formula, symmetry, system, method, remark, result
BaYP2O8, P-3m1, "N substituting for O (1-fold site), 1 in 24", r²SCAN, -, DOS within ~0.4 eV of EF 0.608 states/eV per atom
PdRuF6, R-3, "Fe substituting for Ru, 1 in 4", r²SCAN+rVV10, -, DOS within ~0.4 eV of EF 0.199 states/eV per atom; spin polarisation in the vicinity of the Fermi level -96.00 %; total magnetic moment per cell 4 μB; max. atomic spin moment ms 4.090 μB
PtZn3, "C2/m, #12", "V_Zn^0 defect (site 2 of 3), 32-atom supercell", HSE06, -, DOS within ~0.4 eV of EF 0.257 states/eV per atom
Y2Co2Ga, "P4/mbm, #127", "Co_Ga^0 defect, 30-atom supercell", PBEsol, doubtful: it relaxed to a cell whose proportions differ from the given one's by over 8%, DOS within ~0.4 eV of EF 0.958 states/eV per atom; spin polarisation in the vicinity of the Fermi level -15.37 %; total magnetic moment per cell 6.341 μB; max. atomic spin moment ms 1.568 μB
Zr3IrN, "Cmcm, #63", "Zr_Ir^0 defect, 30-atom supercell", PBEsol, -, DOS within ~0.4 eV of EF 0.671 states/eV per atom
TaMnRuGa, "F-43m, #216", "V_Ta^0 defect, 32-atom supercell", PBEsol, -, DOS within ~0.4 eV of EF 0.570 states/eV per atom; spin polarisation in the vicinity of the Fermi level 24.74 %; total magnetic moment per cell 11 μB; max. atomic spin moment ms 3.153 μB
Y2Ru3PtSi4, "P-4m2, #115", "V_Si^0 defect (next to 2 Pt, 2 Ru and 1 Si), 30-atom supercell", PBEsol, -, DOS within ~0.4 eV of EF 0.523 states/eV per atom
Be12Nb, "I4/mmm, #139", "V_Nb^0 defect, 52-atom supercell", PBEsol, -, DOS within ~0.4 eV of EF 0.192 states/eV per atom
UFe4Al8, "C2/m, #12", "Cd_Al defect (12-fold site), 1 in every 16 substituted", HSE06, -, DOS within ~0.4 eV of EF 0.327 states/eV per atom; spin polarisation in the vicinity of the Fermi level -16.08 %; total magnetic moment per cell 21.99 μB; max. atomic spin moment ms 2.619 μB
Bi2Te3-type In2Te3, -, "Ta_In defect, doped with 12.5% tantalum", rVV10, -, DOS within ~0.4 eV of EF 0.395 states/eV per atom
NdTlS2, "R-3m, #166", "Bi_Nd defect, 1 in every 7 substituted", r²SCAN, -, DOS within ~0.4 eV of EF 0.049 states/eV per atom; spin polarisation in the vicinity of the Fermi level 97.17 %; total magnetic moment per cell 18 μB; max. atomic spin moment ms 2.740 μB
Mg5Pt2, "C2/c, #15", -, PBEsol, -, DOS within ~0.4 eV of EF 0.373 states/eV per atom; modulus of rigidity (Hill average) 22.63 GPa; Young's modulus E in the Hill approximation 60.80 GPa; Hill-averaged Poisson ratio 0.344; longitudinal wave speed cL in a polycrystal 3.832 km/s; vt (polycrystal) 1.870 km/s